[DFT (PBEsol)] AgSiF₆ [P1̄]: mean atomic volume = 12.4 Å³/atom